DFT results

With Stillinger-Weber (force field), we obtain for Hg1 Te3 Zn2 (space group Cc, monoclinic) a cell volume per atom of 30.0 Å³/atom.